Calculated properties

Q: What does TASK give for an O vacancy near the interface of nitrided SiO2 on the polar faces of 4H-SiC (1.5 Å into the amorphous SiO2 from interface 2, the C face, (000-1), of 4H-SiC against nitrided SiO2, at a site bonded to 2 Si) (remark: one site in one model; the same calculation in HSE06 missed its lab check)?
A: The +2/0 trap level above the valence band edge of 4H-SiC is 0.36 eV.